First-principles data

According to r2SCAN+rVV10//rev-vdW-DF2, Al(C2H5)Cl2 adsorbed on Al-terminated D023-ZrAl3(110) (remark: the same calculation in rev-vdW-DF2 missed its lab check on binding energies) has a ΔG of adsorption at 200 °C and a pressure of 10 Pa, harmonic adsorbate model of -0.75 eV, a ΔG of adsorption at 300 °C and a pressure of 10 Pa, harmonic adsorbate model of -0.48 eV and a ΔG of adsorption at 400 °C and a pressure of 10 Pa, harmonic adsorbate model of -0.21 eV.
According to optB88-vdW//rev-vdW-DF2, RuO2 adsorbed on the Al/Ru termination of RuAl(110) (remark: the same calculation in rev-vdW-DF2 missed its lab check on binding energies) has a ΔG of adsorption at 200 °C and a pressure of 10 Pa, harmonic adsorbate model of -3.91 eV, a ΔG of adsorption at 300 °C and a pressure of 10 Pa, harmonic adsorbate model of -3.62 eV and a ΔG of adsorption at 400 °C and a pressure of 10 Pa, harmonic adsorbate model of -3.34 eV.